Computed values

Ir₂Rh₆Mo in C2/m
functional: DFT-r2SCAN
colour CIELAB (L*): 90
colour CIELAB (a*): 0.00
colour CIELAB (b*): 2
colour CIELAB (C*): 2